When Cs3PtH5 (P4/mbm) is calculated with HSE06 hybrid DFT, the computed largest spacing between adjacent energy levels near the Fermi level is 3.111 eV and the computed energy gap between occupied and unoccupied states is 3.111 eV.